First-principles data

According to r2SCAN meta-GGA, LaAg4Zn2 (I4/mmm, no. 139) has an E_form of -0.20 eV per atom.

According to DFT (PBEsol), SnSi3GeO9 (C2, no. 5) (remark: doubtful) has a harmonic average of the effective mass of holes over crystal directions of 4.013 m₀.